Calculated properties

1. Ti3SiO8 (space group P3m1): r2SCAN calculated bandgap 3.8 eV
2. BaGa₃ intermetallic (space group P6₃/mmc): HSE06 calculated bandgap 0.0 eV
3. indium aluminum sulfide (InAlS₃) (space group C2/m): HSE06+D3 calculated bandgap 2.6 eV
4. Au₆Ag₅In intermetallic (space group Immm): HSEsol calculated bandgap 0.0 eV
5. copper iron sulfide (CuFe₂S₃) (space group Pnma): HSE06 calculated bandgap 0.0 eV
6. rubidium potassium bromide (RbK₂Br₃) (space group P1): DSH calculated bandgap 7.5 eV
7. platinum nickel germanide (Pt₅NiGe₄) (space group Amm2): PBEsol calculated bandgap 0.0 eV
8. ScIn2N3 (space group Immm), (010) surface, 4.6 Å film: PBEsol calculated bandgap 0.6 eV
9. scandium zirconium nitride (ScZr₄N₅) (space group I4/m), (110) surface, d_slab = 10.1 Å: r2SCAN calculated bandgap 0.0 eV
10. Sc₃Au₂Cu intermetallic (space group P4/mmm), (101) surface, d_slab = 9.4 Å: HSE06 calculated bandgap 0.0 eV
11. (100)-oriented As4 Ga5 Sb1 surface (space group I4̄m2), d_slab = 6.1 Å: HISS calculated bandgap 0.7 eV
12. La6Co2Pd, (11-20) film, about 14 Å thick ({10-10} on the underlying hexagonal axes): HSE06 calculated bandgap 0.0 eV
13. BaSr2Zn (space group P4mm), (110) surface, 8.5 Å film: PBEsol calculated bandgap 0.0 eV
14. cobalt nickel indium antimonide (CoNiInSb) (space group P2₁): HSE12s calculated bandgap 0.0 eV
15. Rb4 S1 Se4 Te1 (space group Cm): PBE0 calculated bandgap 2.5 eV
16. rubidium potassium cadmium phosphide (Rb₂K₂CdP₂) (space group R3̄m), (112̄0) surface, d_slab = 5.8 Å: PBEsol calculated bandgap 0.6 eV
17. Tl3AsSe3 (space group R3m): HSE06@PBE calculated bandgap 1.2 eV [lab value: band gap = 1.3 eV]
18. magnesium cadmium telluride (MgCd₃Te₄) (space group Cm), (010) surface, d_slab = 11.5 Å: HSE06 calculated bandgap 2.5 eV
19. lead sulfide (PbS) (space group P6₃/mmc): mBJ calculated bandgap 0.7 eV [lab value: PbS (Fm-3m): band gap = 0.4 eV (bulk)]
20. (101)-oriented Ge1 O4 Zr1 surface (space group I4₁/a), d_slab = 4.4 Å: HSE06 calculated bandgap 5.0 eV
21. ZrAg₅ intermetallic (space group P4/mmm), (110) surface, d_slab = 4.1 Å: HISS calculated bandgap 0.0 eV
22. indium gallium arsenide (InGa₄As₅) (space group I4̄m2), (100) surface, d_slab = 4.1 Å: HISS+SOC calculated bandgap 2.3 eV [lab value: Ga0.8In0.2As (alloy, F-43m): band gap = 1.13 eV (film, 300 K, direct; epitaxial single crystal on (100) GaAs, n = 1e17-1e18 cm-3, electroreflectance)]
23. (100)-oriented Na2 O4 Rb1 Sb1 surface (space group I4̄2m), d_slab = 5.9 Å: MS-PBEl calculated bandgap 3.3 eV
24. Pd₈Au intermetallic (space group I4/mmm), (100) surface, d_slab = 8.3 Å: r2SCAN calculated bandgap 0.0 eV